DFT results

[r²SCAN+rVV10] GdSeAt in Pmmn, No. 59: b-axis electron effective mass = 3.6 m₀, a-axis electron effective mass = 4.0 m₀, electron mass parallel to the c-axis = 25 m₀
[r²SCAN+rVV10] Rb3Sc2NpS6 in C2/m, No. 12: effective electron mass at 4° to the a direction = 0.63 m₀, b-axis electron effective mass = 0.73 m₀, electron m* at 4° relative to the a–b plane normal = 0.91 m₀
[r²SCAN+U+rVV10] SrMnInBr5 in C2/c, No. 15: electron effective mass m_e* at 4° to [101] = 1.0 m₀, electron effective mass m_e* at 10° to [10−1] = 2.1 m₀, b-axis electron effective mass = 5.2 m₀
[r²SCAN+rVV10] La3InTe6 in Cmc2_1, No. 36: electron mass parallel to the c-axis = 0.40 m₀, b-axis electron effective mass = 0.91 m₀, a-axis electron effective mass = 1.2 m₀
[r²SCAN+rVV10] Cs3Ce2ScTe6 in C2/m, No. 12: m_e* (5° from a*) = 1.8 m₀, b-axis electron effective mass = 1.8 m₀, electron effective mass m_e* at 5° from c = 2.0 m₀
[r²SCAN] Na3AcPu2S6 in C2/m, No. 12: effective electron mass at 3° to the a direction = 25 m₀
[r²SCAN+rVV10] LaSmNI2Br in C2/m: b-axis electron effective mass = 0.82 m₀, effective electron mass at 11° to the a direction = 1.2 m₀, electron m* at 11° relative to the a–b plane normal = 2.2 m₀
[r²SCAN+U+rVV10] CsMnI3 in P6_3/mmc, No. 194: m_e* (∥ ab) = 1.1 m₀, electron mass parallel to the c-axis = 2.8 m₀
[r²SCAN+rVV10] CsKZnCl4 in P2_1/m, No. 11: electron effective mass m_e* at 4° from c = 0.43 m₀, b-axis electron effective mass = 0.44 m₀, m_e* (4° from a*) = 0.46 m₀
[r²SCAN+U] SrFe(SeO4)2 in P-1: effective electron mass at 22° to the a direction = 0.47 m₀, effective electron mass along a direction 8° from [010] = 0.48 m₀, effective mass of electrons along the ab-plane normal = 0.58 m₀
[r²SCAN+U] double perovskite Lu2NiMnO6: b-axis electron effective mass = 1.9 m₀, electron m* at 8° relative to the a–b plane normal = 2.6 m₀, effective electron mass at 8° to the a direction = 5.3 m₀
[r²SCAN] LiZnGaF6 in P4_2nm, No. 102: m_e* (∥ ab) = 0.56 m₀, electron mass parallel to the c-axis = 0.53 m₀
[r²SCAN+rVV10] CsRbSe in Pnma, No. 62: a-axis electron effective mass = 0.28 m₀, electron mass parallel to the c-axis = 0.28 m₀, b-axis electron effective mass = 0.30 m₀
[r²SCAN] KLaSi(CN2)4 in P2_12_12, No. 18: b-axis electron effective mass = 1.9 m₀, a-axis electron effective mass = 3.6 m₀
[r²SCAN+U] Mn3PaO6 in P1: electron mass parallel to the c-axis = 1.9 m₀, effective electron mass at 2° to the a direction = 12 m₀
[r²SCAN+U] Ce2Br5Cl in Pm: b-axis electron effective mass = 30 m₀